{"compound": "antifluorite Li2Te", "space_group": "Fm-3m", "system": "+2.4% uniaxial strain along [111], other dimensions held", "method": "GW (G₀W₀@PBE)", "computed band gap [eV]": 3.6}
{"compound": "rhombohedral Al2NP", "space_group": "No. 160", "system": "under biaxial strain of -2.4% in the (0001) plane, other dimensions fixed", "method": "PBE+D3(BJ)", "computed band gap [eV]": 0.0}
{"compound": "hexagonal Hf3AlB8", "space_group": "No. 191", "method": "optB88-vdW", "computed band gap [eV]": 0.0}
{"compound": "tetragonal ordered Mg0.5Zn0.5O", "space_group": "No. 123", "method": "HSE06", "computed band gap [eV]": 3.4, "observed": "Mg0.5Zn0.5O (alloy): band gap = 4.5 eV (film)"}